Formula  Symmetry  System  Functional  Remark  Surface formation energy [J/m²]
MgLa2  P4/mmm  (110) surface, 10.6 Å film  DFT (r2SCAN)  -  0.8
Ni6In2C  Fm-3m  (111) surface, 4.3 Å film  DFT (r2SCAN)  -  1.5
(010)-oriented Sc7Y3 surface  C2/m  7.0 Å thin film  DFT (r2SCAN)  -  1.1
(100)-oriented InAgS2 surface  Pna21  10.5 Å thin film  vdW-DF2  doubtful: it includes the strain energy of another functional's geometry  0.4
(110)-oriented CrTa8 surface  I4/mmm  13.8 Å thin film  DFT (PBEsol)  -  2.6
Rh4CoGa5  P4/mmm  (110) surface, 6.3 Å film  DFT (PBEsol)  -  1.6
(001)-oriented NbScB3 surface  Cmcm  10.9 Å thin film  hybrid DFT (HSE06)  doubtful: it includes the strain energy of another functional's geometry  3.5
PtPdTe2Se2  Pc  (010) surface, 19.6 Å film  hybrid DFT (HSE06)  doubtful: it includes the strain energy of another functional's geometry  0.2
(10-10)-oriented AlIn5As6 surface  P31m  12.7 Å thin film  hybrid DFT (HSE06)  -  0.5
(100)-oriented Ag8Rh surface  I4/mmm  8.5 Å thin film  vdW-DF2  doubtful: it includes the strain energy of another functional's geometry  0.6
(100)-oriented VNbO5 surface  P4/nmm  16.9 Å thin film  PBEsol+U  doubtful: it includes the strain energy of another functional's geometry  0.7
(100)-oriented GaAuMg6 surface  I4/mmm  4.9 Å thin film  AM05  doubtful: it includes the strain energy of another functional's geometry  0.8
(001)-oriented Bi2Te2Se surface  P21/m  11.9 Å thin film  hybrid DFT (HSE06)  -  0.3
(100)-oriented AgK4Cl5 surface  I4  9.5 Å thin film  r2SCAN+D4  doubtful: it includes the strain energy of another functional's geometry  0.2
(100)-oriented Nb3AsP2 surface  Fdd2  7.1 Å thin film  DFT (PBEsol)  -  2.4
(100)-oriented CuCsF3 surface  I4/mcm  6.5 Å thin film  DFT (r2SCAN)  -  0.3
(11-20)-oriented ZrGe2O6 surface  P-31m  9.8 Å thin film  DFT (PBEsol)  -  1.3
(001)-oriented Ni4SrP2 surface  P42/mnm  5.2 Å thin film  r2SCAN+rVV10  -  1.6
(11-20)-oriented ScY2N3 surface  P-3m1  6.7 Å thin film  DFT (r2SCAN)  -  2.2
(11-20)-oriented HfScN2 surface  R-3m  6.3 Å thin film  HSE12s  doubtful: it includes the strain energy of another functional's geometry  3.2
(10-10)-oriented Ga2RuSc6 surface  P-62m  19.8 Å thin film  DFT (r2SCAN)  -  1.4
Cu2InAlSe4  I-42m  (100) surface, 8.5 Å film  PET-OMat-S (machine-learned potential)  -  0.6
NbVB  I4/mmm  (001) surface, 13.0 Å film  PET-OMat-S (machine-learned potential)  -  2.5
(110)-oriented Au2La surface  Imma  9.8 Å thin film  r2SCAN+D3(BJ)+SOC  doubtful: it includes the strain energy of another functional's geometry  1.3